Calculated properties

perovskite (SrHfO3)_8 cell with 1 Sr missing and W occupying 1 of the Hf positions, lowest-energy configuration found, zero stress, space group P1, pseudocubic axes a ≤ b ≤ c, single-domain response at 0 K and constant strain / r2SCAN+rVV10 with PBEsol's Born charges and ε∞ (remark: this method missed its lab check; the cell is polar, so this may be a frozen ferroelectric's response) / min. principal dielectric constant (static): 30.5 / middle eigenvalue of ε_static: 38.3 / highest principal value of the static permittivity tensor: 39.6
perovskite SrTiO3 with 1 Sr replaced by Ca and 1 Ti by Hf in a supercell of 8 formula units, single-domain crystal at 0 K modeled by one zero-stress SQS, strain held fixed, space group P1, pseudocubic lattice constants a ≤ b ≤ c / r2SCAN+rVV10 with PBEsol's Born charges and ε∞ (remark: this method missed its lab check; the perovskite cell's tilts and polarity may come from its cation order; functionals disagree over twofold along one direction; the cell is polar, so this may be a frozen ferroelectric's response; omits the quantum motion that keeps real SrTiO3 non-polar) / min. principal dielectric constant (static): 79.3 / middle eigenvalue of ε_static: 127 / highest principal value of the static permittivity tensor: 166
perovskite BaTiO3 with 3 Ba replaced by Nd and 3 Ti by Al in a supercell of 8 formula units, single-domain crystal at 0 K modeled by one zero-stress SQS, strain held fixed, space group P1, pseudocubic lattice constants a ≤ b ≤ c / LDA (remark: the same calculation in r2SCAN+rVV10 missed its lab check; functionals disagree over twofold along one direction; the cell is polar, so this may be a frozen ferroelectric's response) / min. principal dielectric constant (static): 52.2 / middle eigenvalue of ε_static: 113 / highest principal value of the static permittivity tensor: 146
perovskite BaTiO3 with 2 K for Ba and 1 O vacancy in 8 formula units, lowest arrangement found, stress-free, space group Cm, pseudocubic axes a ≤ b ≤ c, single domain at 0 K and fixed strain / r2SCAN+rVV10 with PBEsol's Born charges and ε∞ (remark: this method missed its lab check; the cell is polar, so this may be a frozen ferroelectric's response) / min. principal dielectric constant (static): 20.9 / middle eigenvalue of ε_static: 43.9 / highest principal value of the static permittivity tensor: 60.7
perovskite (SrZrO3)_8 cell with 1 Sr missing and Nb occupying 2 of the Zr positions, lowest-energy configuration found, zero stress, space group P1, pseudocubic axes a ≤ b ≤ c, single-domain response at 0 K and constant strain / PBEsol (remark: the same calculation in r2SCAN+rVV10 missed its lab check; the cell is polar, so this may be a frozen ferroelectric's response) / min. principal dielectric constant (static): 48.6 / middle eigenvalue of ε_static: 60.9 / highest principal value of the static permittivity tensor: 66.1
a (001) superlattice of perovskite BaTiO3 and BaSnO3, 3 and 1 cation planes in turn, stress-free, space group Amm2, pseudocubic axes a ≤ b, single domain at 0 K and fixed strain / PBEsol (remark: the same calculation in r2SCAN+rVV10 missed its lab check; the cell is polar, so this may be a frozen ferroelectric's response) / min. principal dielectric constant (static): 23.7 / middle eigenvalue of ε_static: 34.8 / highest principal value of the static permittivity tensor: 53.7
Ruddlesden-Popper Sr5Ti4O13 with Sr-site Pb substitution (x = 4/2 per formula unit), lowest-energy arrangement found, stress-free, space group P-1, axes of the ideal Ruddlesden-Popper cell with a ≤ b, single domain at 0 K, clamped strain / LDA (remark: the same calculation in r2SCAN+rVV10 missed its lab check) / min. principal dielectric constant (static): 100 / middle eigenvalue of ε_static: 171 / highest principal value of the static permittivity tensor: 191
perovskite CaTiO3 with 1 Ca replaced by Nd and 1 Ti by Al in a supercell of 8 formula units, single-domain crystal at 0 K modeled by one zero-stress SQS, strain held fixed, space group P1, pseudocubic lattice constants a ≤ b ≤ c / PBEsol (remark: the same calculation in r2SCAN+rVV10 missed its lab check; the perovskite cell's tilts and polarity may come from its cation order; the cell is polar, so this may be a frozen ferroelectric's response; r2SCAN+rVV10 overestimates undoped CaTiO3's permittivity) / min. principal dielectric constant (static): 107 / middle eigenvalue of ε_static: 186 / highest principal value of the static permittivity tensor: 266
rocksalt MgO with 4 B_Mg and 2 V_Mg per 16 f.u., most stable arrangement identified, unstressed, Cm (No. 8), pseudo-cubic frame a ≤ b ≤ c, mechanically clamped monodomain at 0 K / LDA (remark: the same calculation in r2SCAN+rVV10 missed its lab check; the rock-salt cell is partly reconstructed; r2SCAN+rVV10 misses the rise in permittivity seen in real (Be,Mg)O films) / min. principal dielectric constant (static): 7.06 / middle eigenvalue of ε_static: 7.56 / highest principal value of the static permittivity tensor: 7.68
rutile TiO2 with 2 In for Ti and 1 O vacancy in 24 formula units, lowest arrangement found, stress-free, space group P1, the ideal rutile cell's axes a ≤ b, single domain at 0 K and fixed strain / r2SCAN+rVV10 with PBEsol's Born charges and ε∞ (remark: this method missed its lab check; the rutile cell can't hold a distortion that may lower it; the cell is polar, so this may be a frozen ferroelectric's response; undoped rutile TiO2 comes out much too soft) / min. principal dielectric constant (static): 102 / middle eigenvalue of ε_static: 208 / highest principal value of the static permittivity tensor: 289
(110)-oriented SrTiO3/SrSnO3 perovskite superlattice, (1/1) cation-plane superlattice, fully relaxed to zero stress, SG P21, pseudocubic setting a ≤ b, single-domain, 0 K, constant strain / r2SCAN+rVV10 with PBEsol's Born charges and ε∞ (remark: this method missed its lab check; omits the quantum motion that keeps real SrTiO3 non-polar) / min. principal dielectric constant (static): 24.2 / middle eigenvalue of ε_static: 25.7 / highest principal value of the static permittivity tensor: 31.9
(111)-oriented CaTiO3/CaZrO3 perovskite superlattice, single P21/c domain at 0 K, 3 then 1 cation planes repeated, cell clamped at its stress-free dimensions, pseudocubic axes c ≥ b ≥ a / r2SCAN+rVV10 with PBEsol's Born charges and ε∞ (remark: this method missed its lab check; r2SCAN+rVV10 overestimates undoped CaTiO3's permittivity) / min. principal dielectric constant (static): 111 / middle eigenvalue of ε_static: 137 / highest principal value of the static permittivity tensor: 159